Calculated properties

compound, symmetry, case, functional, remark, static relative permittivity, measured
hexagonal WSeS (tungsten sulfoselenide), P-6m2, "superlattice, 2/2 stacking", PBE+D3(BJ), doubtful, 13, -
rutile (titanium dioxide), -, -, DFT (PBEsol), doubtful, 442, "static permittivity 100 (rutile, ceramic)"